{"compound": "BaHI", "space_group": "P4/nmm", "method": "r²SCAN+rVV10", "minimum barium–hydrogen bond distance d_min [Å]": 2.71, "minimum hydrogen–iodine bond distance d_min [Å]": 3.52}
{"compound": "Tl2CaO4", "space_group": "Cmcm", "method": "DFT (r2SCAN)", "minimum thallium–oxygen bond distance d_min [Å]": 2.15, "minimum calcium–oxygen bond distance d_min [Å]": 2.33}
{"compound": "Mo3Se2S4", "space_group": "P3m1", "method": "r²SCAN+rVV10", "minimum molybdenum–sulfur bond distance d_min [Å]": 2.41, "minimum molybdenum–selenium bond distance d_min [Å]": 2.51}
{"compound": "CsCoCl3", "space_group": "P63/mmc", "method": "r²SCAN+U+rVV10", "minimum cobalt–chlorine bond distance d_min [Å]": 2.46, "minimum cesium–chlorine bond distance d_min [Å]": 3.58}
{"compound": "Ba2Sr(BO3)2", "space_group": "C2/m", "method": "DFT (r2SCAN)", "minimum boron–oxygen bond distance d_min [Å]": 1.38, "minimum strontium–oxygen bond distance d_min [Å]": 2.45, "minimum barium–oxygen bond distance d_min [Å]": 2.78}
{"compound": "HfS2", "space_group": "Fd-3m", "method": "DFT (r2SCAN)", "minimum hafnium–sulfur bond distance d_min [Å]": 2.55}
{"compound": "Ti(IO3)4", "space_group": "P-1", "method": "DFT (r2SCAN)", "minimum iodine–oxygen bond distance d_min [Å]": 1.77, "minimum titanium–oxygen bond distance d_min [Å]": 1.92}
{"compound": "KSrBe2(BO3)2F", "space_group": "P63/m", "method": "DFT (r2SCAN)", "minimum boron–oxygen bond distance d_min [Å]": 1.37, "minimum beryllium–oxygen bond distance d_min [Å]": 1.60, "minimum beryllium–fluorine bond distance d_min [Å]": 1.68, "minimum strontium–oxygen bond distance d_min [Å]": 2.53, "minimum potassium–fluorine bond distance d_min [Å]": 2.76}
{"compound": "Na2CdCl4", "space_group": "Pbam", "method": "DFT (r2SCAN)", "minimum cadmium–chlorine bond distance d_min [Å]": 2.59, "minimum sodium–chlorine bond distance d_min [Å]": 2.82}
{"compound": "CaMn4Si5O15", "space_group": "P-1", "method": "r²SCAN+U", "minimum silicon–oxygen bond distance d_min [Å]": 1.59, "minimum manganese–oxygen bond distance d_min [Å]": 1.98, "minimum calcium–oxygen bond distance d_min [Å]": 2.31}
{"compound": "Y2CSe", "space_group": "R-3m", "method": "DFT (r2SCAN)", "minimum yttrium–carbon bond distance d_min [Å]": 2.55, "minimum yttrium–selenium bond distance d_min [Å]": 2.92}
{"compound": "Mg2TaN3", "space_group": "C2/c", "method": "DFT (r2SCAN)", "minimum tantalum–nitrogen bond distance d_min [Å]": 1.92, "minimum magnesium–nitrogen bond distance d_min [Å]": 2.10}
{"compound": "Cu2P7", "space_group": "C2/m", "method": "DFT (r2SCAN)", "shortest P–P distance [Å]": 2.18, "minimum copper–phosphorus bond distance d_min [Å]": 2.25}
{"compound": "CuTa2F12", "space_group": "P-1", "method": "r²SCAN+rVV10", "minimum tantalum–fluorine bond distance d_min [Å]": 1.84, "minimum copper–fluorine bond distance d_min [Å]": 1.91}
{"compound": "Ba3VO5", "space_group": "P4/ncc", "method": "r²SCAN+U", "minimum vanadium–oxygen bond distance d_min [Å]": 1.79, "minimum barium–oxygen bond distance d_min [Å]": 2.61}
{"compound": "BiO(NO3)", "space_group": "Aem2", "method": "r²SCAN+rVV10", "minimum nitrogen–oxygen bond distance d_min [Å]": 1.19, "minimum bismuth–oxygen bond distance d_min [Å]": 2.23}